| Formula | Symmetry | System | Method | Remark | E_surf [J/m²] |
|---|---|---|---|---|---|
| CdAl | R-3m | (10-10) facet, film thickness 6.0 Å | DFT-PBE | doubtful: it includes the strain energy of another functional's geometry | 0.51 |
| zinc-blende ZnS | F-43m | (110) surface, 15.2 Å film | DFT-PBE | doubtful: it includes the strain energy of another functional's geometry | 0.41 |
| Pt2Ni | P-3m1 | (0001) facet, film thickness 6.5 Å | DFT-PBEsol | - | 1.43 |
| ZrPtSi2 | Pmn2_1 | (100) facet, film thickness 8.1 Å | PET-MAD-S 1.6 (machine-learned potential) | - | 1.47 |
| Hf2Ag | I4/mmm | (100) facet, film thickness 4.8 Å | DFT-PBEsol | doubtful: it includes the strain energy of another functional's geometry | 2.22 |
| Sc2InY2N5 | Immm | (010) surface, 7.0 Å film | DFT (LDA) | doubtful: it includes the strain energy of another functional's geometry | 1.30 |
| Ga2NAs | P3m1 | (11-20) facet, film thickness 5.4 Å | PBEsol+D3(BJ) | doubtful: it includes the strain energy of another functional's geometry | 0.78 |
| In4GaAs5 | R3m | (11-20) surface, 8.5 Å film | WC | doubtful: it includes the strain energy of another functional's geometry | 0.53 |